{"formula": "Zr4GaPN2", "sg": "P-6m2", "xc": "r2SCAN", "ε″ (interband, 0.5 eV)": 52, "ε″ (interband, 0.75 eV)": 43, "ε″ (interband, 1 eV)": 36, "ε″ (interband, 1.25 eV)": 30, "ε″ (interband, 1.5 eV)": 26, "ε″ (interband, 2 eV)": 20}
{"formula": "Ba5Au2O2", "sg": "C2/m", "xc": "r2SCAN+rVV10", "ε″ (interband, 3 eV)": 2.1, "ε″ (interband, 5 eV)": 4.5}
{"formula": "Sr2Zn3GaSn4", "sg": "P-4m2", "xc": "r2SCAN", "ε″ (interband, 3 eV)": 22, "ε″ (interband, 5 eV)": 4.8}
{"formula": "tetragonal PdCo2Ti", "sg": "#123", "xc": "r2SCAN", "ε″ (interband, 3 eV)": 20, "ε″ (interband, 5 eV)": 6.4}
{"formula": "orthorhombic Rh2GeBi", "sg": "#26", "xc": "r2SCAN", "ε″ (interband, 0.5 eV)": 21, "ε″ (interband, 0.75 eV)": 26, "ε″ (interband, 1 eV)": 29, "ε″ (interband, 1.25 eV)": 25, "ε″ (interband, 1.5 eV)": 24, "ε″ (interband, 2 eV)": 24}
{"formula": "monoclinic Cu3Ni2Y2", "sg": "#12", "xc": "r2SCAN", "ε″ (interband, 0.5 eV)": 86, "ε″ (interband, 0.75 eV)": 54, "ε″ (interband, 1 eV)": 34, "ε″ (interband, 1.25 eV)": 30, "ε″ (interband, 1.5 eV)": 24, "ε″ (interband, 2 eV)": 19}
{"formula": "orthorhombic In16Pt7Dy2", "sg": "#65", "xc": "r2SCAN", "ε″ (interband, 0.5 eV)": 93, "ε″ (interband, 0.75 eV)": 45, "ε″ (interband, 1 eV)": 27, "ε″ (interband, 1.25 eV)": 23, "ε″ (interband, 1.5 eV)": 21, "ε″ (interband, 2 eV)": 24}
{"formula": "tetragonal AgHf", "sg": "#129", "xc": "r2SCAN", "ε″ (interband, 0.5 eV)": 5.2, "ε″ (interband, 0.75 eV)": 5.7, "ε″ (interband, 1 eV)": 13, "ε″ (interband, 1.25 eV)": 17, "ε″ (interband, 1.5 eV)": 22, "ε″ (interband, 2 eV)": 27}
{"formula": "orthorhombic Sn2NiMg8", "sg": "#71", "xc": "r2SCAN", "ε″ (interband, 3 eV)": 15, "ε″ (interband, 5 eV)": 2.6}
{"formula": "Cu3Ir3S8", "sg": "R-3m", "xc": "r2SCAN", "ε″ (interband, 3 eV)": 9.4, "ε″ (interband, 5 eV)": 5.7}
{"formula": "Ba2Au2Sb", "sg": "C2/m", "xc": "r2SCAN+rVV10", "ε″ (interband, 3 eV)": 9.4, "ε″ (interband, 5 eV)": 5.9}
{"formula": "monoclinic Te", "sg": "#12", "xc": "r2SCAN+rVV10", "ε″ (interband, 3 eV)": 2.3, "ε″ (interband, 5 eV)": 1.1}
{"formula": "cubic PrAs", "sg": "#225", "xc": "r2SCAN+rVV10", "ε″ (interband, 3 eV)": 9.2, "ε″ (interband, 5 eV)": 9.4}
{"formula": "tetragonal RuNb8", "sg": "#139", "xc": "r2SCAN", "ε″ (interband, 0.5 eV)": 120, "ε″ (interband, 0.75 eV)": 59, "ε″ (interband, 1 eV)": 42, "ε″ (interband, 1.25 eV)": 32, "ε″ (interband, 1.5 eV)": 28, "ε″ (interband, 2 eV)": 29}
{"formula": "hexagonal Ga2Pd6Sb", "sg": "#189", "xc": "r2SCAN", "ε″ (interband, 3 eV)": 9.6, "ε″ (interband, 5 eV)": 6.8}
{"formula": "CaNi2Al2", "sg": "P4/nmm", "xc": "r2SCAN", "ε″ (interband, 0.5 eV)": 107, "ε″ (interband, 0.75 eV)": 60, "ε″ (interband, 1 eV)": 37, "ε″ (interband, 1.25 eV)": 22, "ε″ (interband, 1.5 eV)": 14, "ε″ (interband, 2 eV)": 15}
{"formula": "cubic Ti3MgSr4O12", "sg": "#229", "xc": "r2SCAN", "ε″ (interband, 3 eV)": 0.11, "ε″ (interband, 5 eV)": 4.8}
{"formula": "tetragonal In2TiZr", "sg": "#123", "xc": "r2SCAN", "ε″ (interband, 3 eV)": 15, "ε″ (interband, 5 eV)": 12}
{"formula": "rhombohedral AlAg3Sc4", "sg": "#166", "xc": "r2SCAN", "ε″ (interband, 0.5 eV)": 43, "ε″ (interband, 0.75 eV)": 15, "ε″ (interband, 1 eV)": 12, "ε″ (interband, 1.25 eV)": 12, "ε″ (interband, 1.5 eV)": 13, "ε″ (interband, 2 eV)": 12}
{"formula": "orthorhombic Hf7Sb2As2", "sg": "#44", "xc": "r2SCAN", "ε″ (interband, 3 eV)": 14, "ε″ (interband, 5 eV)": 9.3}
{"formula": "tetragonal Sn3Au4CaSr2", "sg": "#115", "xc": "r2SCAN", "ε″ (interband, 3 eV)": 11, "ε″ (interband, 5 eV)": 5.1}
{"formula": "Mg5Pt6Ge", "sg": "Cmmm", "xc": "r2SCAN", "ε″ (interband, 3 eV)": 12, "ε″ (interband, 5 eV)": 5.6}
{"formula": "rhombohedral In4IrRh2", "sg": "#166", "xc": "r2SCAN", "ε″ (interband, 3 eV)": 8.1, "ε″ (interband, 5 eV)": 9.5}
{"formula": "HfPd6Sb", "sg": "P4/mmm", "xc": "r2SCAN", "ε″ (interband, 0.5 eV)": 17, "ε″ (interband, 0.75 eV)": 25, "ε″ (interband, 1 eV)": 27, "ε″ (interband, 1.25 eV)": 30, "ε″ (interband, 1.5 eV)": 30, "ε″ (interband, 2 eV)": 26}
{"formula": "tetragonal Co4Mn", "sg": "#87", "xc": "r2SCAN", "ε″ (interband, 0.5 eV)": 37, "ε″ (interband, 0.75 eV)": 26, "ε″ (interband, 1 eV)": 29, "ε″ (interband, 1.25 eV)": 30, "ε″ (interband, 1.5 eV)": 27, "ε″ (interband, 2 eV)": 22}
{"formula": "monoclinic AuPt3Pd", "sg": "#12", "xc": "r2SCAN", "ε″ (interband, 0.5 eV)": 223, "ε″ (interband, 0.75 eV)": 122, "ε″ (interband, 1 eV)": 59, "ε″ (interband, 1.25 eV)": 37, "ε″ (interband, 1.5 eV)": 26, "ε″ (interband, 2 eV)": 16}
{"formula": "hexagonal Al3Ag2Y", "sg": "#191", "xc": "r2SCAN", "ε″ (interband, 0.5 eV)": 23, "ε″ (interband, 0.75 eV)": 19, "ε″ (interband, 1 eV)": 21, "ε″ (interband, 1.25 eV)": 26, "ε″ (interband, 1.5 eV)": 28, "ε″ (interband, 2 eV)": 32}
{"formula": "orthorhombic Sn3Rh2NiSc2La", "sg": "#38", "xc": "r2SCAN", "ε″ (interband, 0.5 eV)": 37, "ε″ (interband, 0.75 eV)": 17, "ε″ (interband, 1 eV)": 28, "ε″ (interband, 1.25 eV)": 29, "ε″ (interband, 1.5 eV)": 26, "ε″ (interband, 2 eV)": 22}
{"formula": "hexagonal AlTi3Zr2", "sg": "#190", "xc": "r2SCAN", "ε″ (interband, 3 eV)": 18, "ε″ (interband, 5 eV)": 7.7}
{"formula": "Y2MgPt4Ga3", "sg": "P-4m2", "xc": "r2SCAN", "ε″ (interband, 0.5 eV)": 87, "ε″ (interband, 0.75 eV)": 67, "ε″ (interband, 1 eV)": 33, "ε″ (interband, 1.25 eV)": 24, "ε″ (interband, 1.5 eV)": 17, "ε″ (interband, 2 eV)": 10}
{"formula": "orthorhombic MoNbTi", "sg": "#42", "xc": "r2SCAN", "ε″ (interband, 3 eV)": 17, "ε″ (interband, 5 eV)": 15}
{"formula": "monoclinic Co4Nd2Ba2O11", "sg": "#10", "xc": "r2SCAN+U", "ε″ (interband, 3 eV)": 4.6, "ε″ (interband, 5 eV)": 1.4}